## B1 cadmium selenide
DFT (PBEsol) results
mean Fermi velocity: 4.367 10⁵ m/s